Computed values

Formula & Case & Theory & Remark & Result \\
\hline
isolated neutral Cd–Bi atom pair & lowest electronic state found, unrestricted calculation & scalar-relativistic r2SCAN & - & expectation value of the S² operator with the atoms 0.4 Å apart 0.85; expectation value of the S² operator with the atoms 0.45 Å apart 0.75; expectation value of the S² operator with the atoms 0.5 Å apart 0.75; expectation value of the S² operator with the atoms 0.6 Å apart 1.77; expectation value of the S² operator with the atoms 0.7 Å apart 0.76; expectation value of the S² operator with the atoms 0.8 Å apart 0.75 \\
*CH$_3$CHO → *CH$_3$CO + *H on the Al/Rh-terminated RhAl(110) facet & - & rev-vdW-DF2 & - & carbon-hydrogen distance in the activated complex (bond being broken) 1.52 Å; modulus of the imaginary harmonic frequency of the transition structure on a rigid slab 626 cm-1; transition-state net Bader charge of the adsorbate -0.76 e; ΔE$_{ZPE}$‡ for the forward reaction -0.15 eV \\
amorphous In-Ga-Zn oxide (In:Ga:Zn = 3:1:2) & In atom (bonded to 4 O; 3.67 Å from the defect) at an O vacancy (charge 0; the missing O was bonded to 1 In, 1 Ga and 2 Zn; nearest metals In at 1.4 Å, Zn at 1.8 Å, Zn at 2.6 Å, Ga at 3.0 Å and Ga at 3.6 Å) & r²SCAN & not checked against measurements; a learned potential made the glass; with the core hole its sign may differ & initial-state In 1s core-level shift (CLS) from the mean In binding energy in the defect-free film -0.06 eV; defect-induced initial-state shift in the In 1s binding energy of the same atom -0.14 eV \\
isolated neutral Cr–Nb atom pair & lowest electronic state found, unrestricted calculation & scalar-relativistic r2SCAN & - & number of spin-up minus spin-down electrons with the atoms 1.2 Å apart 1; number of spin-up minus spin-down electrons with the atoms 1.3 Å apart 1; number of spin-up minus spin-down electrons with the atoms 1.4 Å apart 1; number of spin-up minus spin-down electrons with the atoms 1.5 Å apart 1; number of spin-up minus spin-down electrons with the atoms 1.6 Å apart 1 \\
CaTiO$_3$ (perovskite, 8 f.u.) with Ta-for-Ti substitution (×2) and Ca vacancy (×1) & lowest-energy configuration found, zero stress, space group P1, pseudocubic axes with a ≤ b ≤ c & PBEsol on r2SCAN+rVV10 geometries & this method missed its lab check & ε$_∞$,aa 5.89; clamped-ion permittivity along the b axis 5.82; ε^∞_cc 5.76 \\
a 6-atom Cu cluster on monolayer MoS2 & unreacted with the surface & rev-vdW-DF2 & the same calculation in r2SCAN+rVV10 missed its lab check & energy of the heaped or upright form less the flat-lying form -0.16 eV \\
*TiBr$_3$ → *TiBr$_2$ + *Br on the N/Ti-terminated TiN(100) facet & - & harmonic transition-state theory on optB88-vdW//rev-vdW-DF2 & the same calculation in rev-vdW-DF2 missed its lab check on barriers & log10 of the forward rate constant in s⁻¹ at 200 °C 5.2; log10 of the forward rate constant in s⁻¹ at 300 °C 6.5; log10 of the forward rate constant in s⁻¹ at 400 °C 7.4; 300 °C reverse rate constant per site at unit coverages, log10(k/s⁻¹) 9.9 \\
silicon-doped ZrO$_2$, monoclinic P21/c polymorph, 6.25% cation-site doping & -1% biaxial strain relative to the polar phase's (111) plane, lowest-energy orientation for this phase, one Zr$_{30}$Si$_2$O$_{64}$ SQS cell & PBEsol & not checked against measurements; the monoclinic phase is strongly distorted & energy relative to the polar o-phase (Pca2_1) film -7.1 meV per formula unit \\